{"compound": "oxygen vacancy near the GeO2/Ge(001) interface", "system": "a-GeO2 side, 3.5 Å from interface 2, site with 2 Ge nearest neighbors", "method": "HSE", "remark": "one site in one model; this method missed its lab check", "isotropic Ge-73 hyperfine coupling of the atom with the most spin (charge state +1) [MHz]": -625.7}